Calculated properties

Compound, Method, Remark, Result
"one Mn atom on free-standing monolayer h-BN with a single B vacancy, at 6% biaxial tension", RPBE on r²SCAN+rVV10 geometries, the same calculation in r2SCAN+rVV10 missed its lab check, "E_b at the lowest-energy site, relative to the free atom (positive = bound) 7.97 eV; transition-state energy relative to the isolated atom, for passage through the sheet -7.94 eV"
lone lithium (Li) atom on free-standing monolayer h-BN with a six-atom vacancy (one ring) singly H-terminated at each of 6 rim atoms, RPBE on r²SCAN+rVV10 geometries, the same calculation in r2SCAN+rVV10 missed its lab check, "E_b at the lowest-energy site, relative to the free atom (positive = bound) 0.06 eV; transition-state energy relative to the isolated atom, for passage through the sheet 0.33 eV; ΔE_min (ref. adatom on pristine sheet) -0.13 eV; energy of the penetration transition state referenced to the adatom on the pristine sheet 0.27 eV"